DFT-PBE gives the tetragonal intermetallic FeRu(110) surface in P4/mmm, #123 (3.6 Å film) (remark: doubtful) a work function of 4.44 eV.

optB86b-vdW gives cubic intermetallic Ti₆Ir₇Al₁₆ in Fm3̄m, #225 (remark: doubtful) a N(E) within ~0.4 eV of EF of 0.468 states/eV per atom.

DFT (LDA) predicts that the (110) surface of rock-salt ZrN in Fm-3m (9.7 Å film) (remark: doubtful: it includes the strain energy of another functional's geometry) has a surface energy σ of 3.04 J m⁻².

r2SCAN+D3(BJ) gives a neutral vacant Hf site in trigonal hafnium tin platinum selenide HfSnPtSe₆ in P3m1, #156 (36-atom cell) an average outward displacement of the defect's nearest neighbors of -0.008 Å and a largest displacement magnitude among host-lattice atoms of 0.225 Å.